Computed values

We ran r²SCAN on orthorhombic Ta3Nb4Au (space group Pmmm, orthorhombic) and found that its resistivity times mean free path along worst axis is 11.9 ×10⁻¹⁶ Ω m².

We ran r²SCAN on orthorhombic NbRuGe (space group Ima2, orthorhombic) and found that its plasma frequency is 1.97 eV, its rms Fermi velocity is 1.98 ×10⁵ m/s, its resistivity times mean free path is 26.3 ×10⁻¹⁶ Ω m², its lowest plasma frequency is 1.29 eV, its highest plasma frequency is 2.68 eV and its resistivity times mean free path along best axis is 14.3 ×10⁻¹⁶ Ω m².

When rhombohedral Hf6IrSn (space group R-3, rhombohedral) is calculated with r²SCAN, the resistivity times mean free path along worst axis is 29.9 ×10⁻¹⁶ Ω m².

When tetragonal FeRh5Zn2B2 (space group P4/mbm, tetragonal) is calculated with r²SCAN, the mean Bader basin volume (Fe) is 10.2 Å³, the mean Bader basin volume (Rh) is 15.5 Å³, the mean Bader basin volume (Zn) is 11.1 Å³ and the mean Bader basin volume (B) is 6.5 Å³.

When trigonal Rb3AcPu2O9 (space group P-3m1, trigonal) is calculated with r²SCAN, the energy above hull is 56 meV/atom, the cohesive energy is 5.19 eV/atom, the density is 7.19 g/cm³ and the formation energy with spin-orbit coupling is -2.730 eV/atom.

When monoclinic KLi2MoF6 (space group C2, monoclinic) is calculated with r2SCAN+U, the volume is 14.8 Å³/atom.

When tetragonal Li4RhH4 (space group I4/m, tetragonal) is calculated with r²SCAN, the elastic constant (C11) is 72.8 GPa, the elastic constant (C12) is 28.2 GPa, the elastic constant (C13) is 25.7 GPa, the elastic constant (C33) is 74.4 GPa, the elastic constant (C44) is 38.5 GPa and the elastic constant (C66) is 42.2 GPa.

We ran r2SCAN shifted to the HSE06 gap on monoclinic AuGaS2 (space group Cc, monoclinic) and found that its refractive index at 589 nm (along b) is 2.74, its refractive index at 589 nm (at 20° from c) is 2.76 and its refractive index at 589 nm (at 21° from a) is 2.86.